{"compound": "α-cristobalite-type SiO2(101) with 4.9 CH3/nm² attached to surface silicon atoms", "system": "Cl atom (bonded to C of the surface) of reacted Cl2 (split into CH3Cl (with CH3 from the slab, with no bond to the surface) and Cl (on Si)), 0.61 nm⁻² coverage", "method": "r2SCAN ΔSCF on r2SCAN+rVV10 geometries", "remark": "its lab check passed, but had no case like this; other products may be lower", "core-level Cl 2p3/2 binding energy (from the vacuum level of the adsorbate-free surface, calibrated to one measured line) [eV]": 205.10}